First-principles data

Formula  Space group  Case  Functional  Remark  ΔE_f [eV]
trigonal RbAg3Se2  No. 164  neutral Ag self-interstitial, 36-site supercell, all Δμ = 0 relative to the elemental phases  DFT-HSE06  doubtful: it includes the strain energy of another functional's geometry  1.7